Calculated properties

ωB97X-D3(BJ) predicts that the reactant complex of the gas-phase abstraction Co(tmeda)Cl2 + OH → Co(CH3N(CH2)CH2CH2N(CH3)CH3)Cl2 + H2O (triplet; tmeda: tetramethylethylenediamine) (remark: spin-contaminated) has a C–H separation for the bond that undergoes scission in the reaction of 1.09 Å, a Mayer bond order (MBO) of the C–H bond cleaved during the reaction of 0.94, a distance between the O and H atoms that become bonded in the reaction of 2.41 Å and a Mayer bond order (MBO) of the O–H bond created during the reaction of 0.00.
ωB97X-D3(BJ) gives the gas-phase abstraction Pt(CH3)3Cp + CH3 → Pt(CH2)(CH3)2Cp + CH4 a length of the reacting C–H bond in the first reactant of 1.10 Å, a BO_Mayer(C–H) of the reacting bond in reactant 1 of 0.94, a Hirshfeld partial charge on the Pt atom of the first reactant of 0.49 e and a Hirshfeld (stockholder) charge on the carbon atom at the site of reaction in the first reactant of -0.22 e.
ωB97X-D3(BJ) gives the gas-phase abstraction Hf(N(CH3)2)4 + CH3 → Hf(CH3NCH2)(N(CH3)2)3 + CH4 a length of the reacting C–H bond in the first reactant of 1.10 Å, a BO_Mayer(C–H) of the reacting bond in reactant 1 of 0.95, a Hirshfeld partial charge on the Hf atom of the first reactant of 0.70 e and a Hirshfeld (stockholder) charge on the carbon atom at the site of reaction in the first reactant of -0.07 e.
ωB97X-D3(BJ) predicts that the gas-phase reaction Co(acac)2 + O → Co(CH3C(O)CHC(CH2)O)(acac) + OH (acac: acetylacetonate) has a length of the reacting C–H bond in the first reactant of 1.10 Å, a BO_Mayer(C–H) of the reacting bond in reactant 1 of 0.95, a Hirshfeld partial charge on the Co atom of the first reactant of 0.43 e and a Hirshfeld (stockholder) charge on the carbon atom at the site of reaction in the first reactant of -0.12 e.